DFT results

compound & case & method & remark & log10 of the desorption rate constant of the gaseous product in s⁻¹ at 400 °C & log10 of the reaction probability per impingement at T = 400 °C \\
\hline
amorphous SiO2 with 4.1 OH per 100 Å² of surface & reaction O-H* + MoO2Cl2 → O-MoO2Cl* + HCl at a full inhibitor layer of 2,2,6,6-tetramethyl-3,5-heptanedione (enol) (bound by Hthd + OH* → C11H19O2* + H2O; 1.4 per nm²), surface cell area 1.45 nm², p = 10 Pa & transition-state theory on r2SCAN+rVV10 & not checked against measurements; one patch of a glass that a learned potential made; the reference layer relaxed to a lower form; the slab has a lower form; with estimated vibrations & 12.8 & -5.8 \\
amorphous Si3N4, surface groups: 4.3 NH2/nm² + 4.3 NH/nm² & reaction N-H* + MoO2Cl2 → N-MoO2Cl* + HCl at a full inhibitor layer of benzenethiol (bound by PhSH + NH2* → C6H5S* + NH3; 3.4 per nm²), surface cell area 1.16 nm², p = 10 Pa & transition-state theory on r2SCAN+rVV10 & not checked against measurements; its edge-sharing tetrahedra may be unusually reactive; one patch of a glass that a learned potential made; the slab has a lower form; with estimated vibrations & 12.9 & -10.4 \\